With HSE06 ΔSCF on r2SCAN+rVV10 geometries, we obtain for a surface Hf atom (bonded to 3 O and 4 F, and to O of the adsorbate; 2.1 Å below the adsorbate-free surface's top heavy atom) beside intact adsorbed EtOH on fluorinated m-HfO₂(1̄11) slab with 18.3 F atoms per nm² of surface (adsorbed at a surface density of 0.76 × 10¹⁴ per cm²) (remark: its lab check passed, but had no case like this; the surface is metastable, as it has a lower form; its calibration, in a metal, may not carry over; a bond of the surface opens; less sure for a transition metal in a compound) a Hf 4f7/2 core-level binding energy (CLBE, from the surface's pre-adsorption vacuum level, aligned to one measured peak) of 24.94 eV.